Crystal; System; Theory; Remark; Dopant or impurity segregation energy, bulk Mo substitutional site as zero (negative if trapped) [eV]
Cu at the Σ7 [1̄11] symmetric tilt boundary with a (321) boundary plane in bcc Mo; Mo substitutional site, 2.9 Å off the boundary plane, 1 solute/0.93 nm²; DFT (r2SCAN); this method missed its lab check; -0.23
tungsten at the coincidence-lattice interface between the (001) faces of Mo and TiN; on the highest-compression Mo site, 1 solute per 0.79 nm², 8:9 surface-cell ratio, 45° in-plane rotation, TiN under -0.7% and -0.7% strain; DFT (r2SCAN); "not checked against measurements; an idealized interface, with no sites tried inside the TiN"; 0.21